First-principles data

Formula & Case & Theory & Remark & Energy released per atom on forming the adsorbed cluster from free gas-phase atoms (positive if exothermic) [eV] \\
\hline
a 5-atom Sn cluster on β-Si3N4(10-10) with 4.5 NH2 and 4.5 NH per nm² & lowest form found, unreacted with the surface & rev-vdW-DF2 & the same calculation in r2SCAN+rVV10 missed its lab check; the program warned about an electronic state & 2.74 \\
cluster of 2 Mo atoms on the bare monoclinic ZrO$_2$(-111) surface & lowest-energy geometry found, no chemical reaction with the support & HSE06+D3(BJ)//r2SCAN+rVV10 & the same calculation in r2SCAN+rVV10 missed its lab check & 2.66 \\
2-atom Sn cluster on the Pt(111) surface & lowest-energy geometry found, no chemical reaction with the support & PBEsol & the same calculation in r2SCAN+rVV10 missed its lab check; the program warned about an electronic state & 5.30 \\
monolayer MoSe$_2$ with an adsorbed Nb_6 cluster & lowest-energy geometry found, no chemical reaction with the support & rev-vdW-DF2 & the same calculation in r2SCAN+rVV10 missed its lab check; the program warned about an electronic state & 5.08 \\